Simulation summary

individual Al ad-atom on Al(111) whose topmost layer has one in four atoms replaced by In / r2SCAN+rVV10 (remark: the added element's arrangement is assumed) / shortest distance to an Al atom at the transition state of the lowest-barrier hop: 2.57 Å / zTS − z_top(clean) for the lowest-barrier hop: 0.93 Å / magnitude of the Hirshfeld atomic spin population N↑ − N↓ of the adatom at the easiest hop's saddle point: 0.00 μ_B